Relaxed structures from a DFT study of interstitial H near the interface of SiO2 on Si(001) under 1.5% biaxial compression

They can include metastable forms and reference structures, such as a clean host or a free molecule. Learned potentials proposed many of the starting structures, and made any amorphous part.

A periodic cell (H13O138Si266, charge -1), relaxed in HSE06:
417
Lattice="10.7253 10.7253 0 -10.7253 10.7253 0 0.5164 0.1638 30.357" pbc="T T T"
O -7.942 8.058 0.154
O 2.779 8.059 0.17
O -2.536 2.664 0.258
O -2.533 13.388 0.256
Si 1.633 6.976 0.632
Si -6.827 9.167 0.635
Si -6.353 14.753 0.639
Si 4.368 14.762 0.613
Si 1.636 17.701 0.614
Si 1.277 1.275 0.728
Si 3.885 9.176 0.652
Si 1.277 12.009 0.729
Si -1.422 3.722 0.842
Si -3.38 7.249 0.813
Si -1.711 8.959 0.798
Si -3.573 12.237 0.799
Si 7.149 12.239 0.801
Si -1.421 14.451 0.835
Si -3.385 17.975 0.811
Si -1.712 19.68 0.792
Si 2.796 5.31 1.87
Si 2.795 16.037 1.855
Si -2.512 5.427 2.021
Si -5.225 8.08 1.989
Si 0.105 8.079 2.019
Si 5.498 8.085 1.989
Si -7.92 10.757 1.988
Si 2.792 10.762 2
Si -2.512 16.154 2.017
Si 0.108 18.801 2.006
Si -5.12 13.435 2.095
Si 5.598 13.443 2.079
Si 0.05 2.574 2.207
Si -2.531 10.676 2.159
Si 8.194 10.675 2.152
Si 0.05 13.309 2.204
Si -6.564 6.645 3.296
Si 4.164 6.65 3.304
Si 1.483 4.018 3.36
Si -3.84 4.089 3.442
Si -1.142 6.684 3.432
Si -9.27 9.424 3.381
Si 1.45 9.428 3.395
Si -6.554 12.082 3.374
Si 4.171 12.09 3.368
Si -3.832 14.818 3.447
Si 1.486 14.752 3.352
Si -1.139 17.411 3.425
Si -3.982 9.416 3.463
Si 6.745 9.418 3.462
Si -1.22 11.98 3.575
Si 9.499 11.973 3.574
Si -7.902 8.023 4.686
Si 2.825 8.029 4.694
Si 2.827 13.427 4.743
Si -2.554 18.768 4.747
Si -2.552 2.695 4.823
Si 0.181 5.346 4.795
Si -5.243 5.383 4.775
Si -2.559 8.041 4.752
Si -5.269 10.765 4.828
Si 5.458 10.772 4.823
Si -7.901 13.418 4.751
Si -2.543 13.425 4.828
Si -5.236 16.114 4.779
Si 0.184 16.075 4.789
Si -10.56 10.678 4.871
Si 0.167 10.689 4.882
Si -3.892 6.715 6.148
Si 1.513 6.714 6.132
Si -6.604 9.366 6.128
Si 4.128 9.377 6.131
Si -6.564 14.758 6.14
Si 4.157 14.756 6.143
Si 1.513 17.438 6.133
Si -1.176 4.012 6.166
Si -1.227 9.354 6.174
Si -9.23 12.077 6.162
Si -3.902 12.097 6.181
Si 1.509 12.093 6.162
Si 6.82 12.096 6.186
Si -1.164 14.745 6.168
Si -3.881 17.448 6.151
Si -1.224 20.075 6.178
Si 0.148 2.673 7.546
Si -2.541 5.358 7.508
Si 2.837 5.38 7.524
Si 0.142 8.026 7.512
Si -5.239 8.058 7.518
Si 5.499 8.072 7.518
Si -7.915 10.714 7.522
Si -2.549 10.734 7.53
Si 2.827 10.736 7.526
Si 8.178 10.735 7.533
Si -5.232 13.435 7.536
Si 5.489 13.435 7.542
Si -2.525 16.094 7.51
Si 2.833 16.101 7.53
Si 0.145 18.746 7.518
Si 0.164 13.41 7.55
Si 1.497 4.024 8.888
Si -1.194 6.686 8.877
Si 4.175 6.726 8.902
Si -3.906 9.403 8.894
Si 1.462 9.402 8.871
Si 6.829 9.411 8.911
Si -6.575 12.076 8.869
Si -1.197 12.07 8.905
Si 4.17 12.079 8.903
Si 9.519 12.064 8.922
Si -3.861 14.763 8.891
Si 1.503 14.756 8.915
Si 6.85 14.757 8.905
Si -1.181 17.415 8.899
Si 4.165 17.44 8.916
Si 1.461 20.104 8.893
Si 0.147 5.351 10.246
Si -2.554 8.029 10.223
Si 2.815 8.092 10.247
Si -2.536 18.768 10.241
Si 0.136 10.719 10.273
Si -5.248 10.765 10.252
Si 5.513 10.778 10.299
Si -7.884 13.415 10.262
Si -2.536 13.416 10.279
Si 2.847 13.416 10.29
Si 8.172 13.413 10.299
Si -5.188 16.108 10.259
Si 0.155 16.082 10.287
Si 5.52 16.098 10.281
Si 2.804 18.78 10.284
Si 0.141 21.441 10.282
Si -1.187 4.031 11.639
Si -3.863 6.712 11.647
Si 1.491 6.708 11.582
Si -6.592 9.441 11.626
Si -1.239 9.363 11.6
Si 4.143 9.447 11.633
Si 9.504 9.369 11.634
Si -9.22 12.064 11.622
Si -3.929 12.108 11.635
Si 1.497 12.059 11.632
Si -6.52 14.763 11.619
Si -3.85 17.441 11.642
Si 6.837 12.1 11.726
Si 4.206 14.75 11.67
Si -1.187 14.751 11.66
Si 1.492 17.412 11.674
Si 2.89 5.426 12.94
Si 0.078 7.975 12.938
Si -5.227 8.1 12.946
Si 5.523 8.11 12.941
Si -2.635 10.677 12.933
Si 0.192 2.701 12.965
Si -2.526 5.362 13.031
Si 8.197 10.708 13.038
Si 0.167 13.388 12.997
Si -2.527 16.089 13.044
Si 2.885 16.09 13.045
Si 0.088 18.729 13.008
Si -7.893 10.768 13.055
Si 2.815 10.76 13.065
Si -5.229 13.451 13.07
Si 5.506 13.461 13.145
Si -1.282 12.017 14.219
Si 1.595 4.051 14.252
Si 4.237 6.784 14.322
Si 1.427 9.289 14.26
Si 9.601 12.054 14.328
Si 1.436 20.081 14.314
Si -1.212 6.695 14.43
Si -3.953 9.395 14.402
Si 6.805 9.385 14.405
Si 1.546 14.705 14.376
Si 4.236 17.514 14.368
Si 4.134 12.107 14.514
Si -6.6 12.166 14.459
Si -3.884 14.818 14.462
Si 6.915 14.808 14.508
Si -1.222 17.416 14.463
Si 0.006 10.586 15.533
Si 0.225 5.311 15.643
Si 2.806 8.052 15.66
Si -2.508 13.357 15.681
Si 8.334 13.385 15.749
Si 0.207 16.04 15.721
Si 2.792 18.798 15.69
Si 0.087 21.321 15.739
Si 2.729 2.749 15.789
Si 5.562 5.56 15.816
Si -5.005 5.67 15.81
Si 8.067 7.992 15.814
Si -2.592 8.056 15.782
Si 5.502 10.745 15.821
Si -5.263 10.771 15.802
Si 3 13.635 15.923
O 1.058 11.606 16.265
O -9.634 11.273 16.826
Si -0.619 3.603 16.948
Si 3.974 4.331 16.931
Si -0.801 14.336 16.922
Si 1.753 6.442 16.98
Si 4.18 15.277 17.027
Si 1.759 17.196 17.037
Si -6.762 9.504 17.084
Si 3.937 9.509 17.064
Si 9.211 9.539 17.064
Si -1.455 9.597 17.052
Si -3.608 11.851 17.097
Si 7.159 11.863 17.082
Si 6.708 6.941 17.43
Si -3.883 7.002 17.449
Si 0.791 12.719 17.411
O 2.308 13.305 17.432
O 2.884 5.412 17.537
Si 0.974 1.983 17.625
O -2.515 10.729 17.58
O 8.147 10.667 17.595
O 2.982 16.255 17.574
H 3.006 10.454 17.736
H -7.636 10.415 17.855
H -1.06 4.141 18.242
O -5.857 14.54 18.194
O 1.09 7.12 18.302
H -1.23 14.722 18.274
O 4.955 14.696 18.331
O -0.885 8.862 18.399
O 6.616 12.653 18.402
O 1.042 17.789 18.368
O -0.947 19.523 18.41
O -4.105 12.607 18.456
O 2.269 2.321 18.578
Si -5.415 8.393 18.581
Si 5.233 8.38 18.604
O 0.257 11.949 18.73
O -0.176 1.461 18.775
O -3.235 4.336 19.133
Si -0.22 7.563 19.105
Si -4.626 14.013 19.057
Si 6.219 14.054 19.084
O -3.376 15.049 19.143
O -1.349 16.978 19.129
Si -0.305 18.222 19.124
O -1.256 6.319 19.171
Si -2.821 5.901 19.33
Si -2.93 16.608 19.316
H 2.177 2.347 19.533
O 5.841 9.616 19.53
O -4.811 9.653 19.472
O 4.58 7.349 19.72
O -6.053 7.379 19.723
Si -0.284 1.248 20.34
Si -0.009 11.97 20.316
O 0.245 8.003 20.588
O -5.187 13.821 20.55
O 5.734 13.789 20.587
O 0.108 18.65 20.627
O -1.582 11.899 20.733
O 8.893 11.865 20.838
O 0.464 21.32 20.797
O -3.099 6.219 20.919
Si -5.188 10.226 20.941
O 0.698 10.643 20.924
O 4.469 11.513 20.949
O 0.6 13.343 20.863
O -3.176 16.956 20.904
Si 5.401 10.199 20.981
O -6.226 11.458 20.974
O 0.42 2.499 21.078
Si -6.252 7.508 21.327
Si 4.35 7.484 21.32
O 3.163 13.738 21.264
O 2.999 2.815 21.354
Si 4.596 13.048 21.444
Si 0.07 9.286 21.542
Si -6.215 12.997 21.465
Si -0.079 19.982 21.515
O -3.839 10.754 21.631
O 2.861 6.986 21.674
O 4.558 9.036 21.731
O 1.424 15.652 21.745
O 2.951 17.861 21.699
O -5.884 9.021 21.768
O 9.056 9.428 21.793
O -1.525 9.5 21.757
O 6.72 10.606 21.8
Si -2.268 10.932 21.844
Si 1.677 14.043 21.822
O 1.341 4.788 21.9
Si 8.293 10.844 21.941
Si 1.542 3.173 21.991
O -5.306 6.512 22.167
O 5.375 6.598 22.193
Si -3.796 5.989 22.363
Si -3.857 16.745 22.358
Si 2.233 16.745 22.61
Si 2.198 5.913 22.67
O -3.807 4.44 22.84
O -3.893 15.187 22.811
O 0.694 19.825 22.918
O 0.791 9.043 22.954
O -5.658 13.175 22.976
O 5.109 13.183 22.977
O -2.045 11.527 23.324
O 1.422 13.43 23.294
O 3.378 5.114 23.432
O 8.591 11.441 23.406
O 3.358 15.897 23.403
O 1.367 2.591 23.48
O -3.108 6.836 23.565
O -3.131 17.556 23.564
O 1.315 17.431 23.737
O 1.331 6.641 23.812
Si -4.637 14.133 23.791
Si 6.114 14.143 23.808
H 1.865 13.809 24.056
H 1.834 3.005 24.211
Si 0.65 8.047 24.206
Si 0.615 18.817 24.167
O -0.885 7.758 24.525
O -0.901 18.477 24.531
O -3.593 13.209 24.591
Si -2.738 11.853 24.735
O 7.117 13.22 24.66
Si 7.937 11.842 24.811
Si -2.283 7.108 24.927
O -5.454 14.957 24.922
O 5.268 15.006 24.886
Si 3.842 15.744 24.921
Si -2.304 17.834 24.924
Si 3.848 4.973 24.958
O -3.691 10.62 25.205
O 6.956 10.642 25.297
O 1.321 19.486 25.434
O 1.333 8.718 25.482
O 2.701 4.047 25.639
O 2.704 14.812 25.608
O 3.97 17.181 25.625
O -2.07 5.716 25.742
O 3.97 6.408 25.664
O -2.096 16.442 25.742
O -1.549 12.095 25.797
O 9.148 12.083 25.849
O -2.985 8.171 25.927
O 7.721 8.176 25.923
O -5.47 8.746 26.071
O 5.23 8.712 26.1
Si -3.991 9.398 26.224
Si 6.7 9.377 26.267
H -7.899 10.574 26.315
H 2.853 10.525 26.356
O 0.713 2.604 26.526
O 0.733 13.329 26.485
Si -6.347 7.551 26.737
Si -8.672 9.397 26.719
Si 4.372 7.51 26.773
Si 2.066 9.359 26.763
Si -0.768 12.902 26.943
Si 2.011 14.201 26.928
Si -0.79 2.179 26.98
Si 1.997 3.466 26.967
Si -1.896 5.149 27.247
Si -1.895 15.864 27.239
O -1.584 3.559 27.281
O -1.565 14.278 27.254
O 3.045 18.974 27.321
O 3.04 8.198 27.37
O -3.857 9.99 27.734
O -7.667 13.235 27.711
O 3.081 13.245 27.663
O -5.525 14.804 27.747
O 5.216 14.815 27.721
O 6.842 9.938 27.787
O 0.96 20.559 27.825
O 1.631 4.701 27.928
O 5.219 6.74 27.921
O -5.521 6.761 27.889
O 0.97 9.812 27.857
O 1.629 15.415 27.912
O -0.677 5.958 27.969
O 5.358 12.122 28.049
O -0.676 16.677 27.955
O -3.258 5.406 28.062
O -5.383 12.118 28.06
O -3.251 16.094 28.074
O -0.636 11.903 28.211
O 10.077 11.913 28.253
Si 4.529 13.474 28.329
Si -6.21 13.465 28.36
Si -4.813 16.099 28.433
Si 5.902 16.123 28.408
Si -4.625 10.905 28.824
Si 6.085 10.905 28.839
Si 0.565 5.45 28.879
Si 0.071 10.621 28.916
Si 10.799 10.618 28.916
Si 0.569 16.169 28.864
O 1.343 6.631 29.648
O -0.997 9.598 29.577
O 9.739 9.583 29.571
O -5.688 9.991 29.63
O 1.351 17.352 29.627
H -3.135 7.17 29.738
O 4.998 10.027 29.651
H -3.141 17.894 29.736
O -0.015 4.386 29.933
O -3.595 11.585 29.852
O 7.125 11.583 29.858
O -6.336 13.748 29.947
O 4.391 13.761 29.916
O -0.014 15.114 29.926
O -5.005 15.978 30.043
O 5.702 16 30.018
H 2.326 2.428 30.15
H 2.345 13.152 30.15
O -9.759 11.084 30.174
O 0.948 11.107 30.176
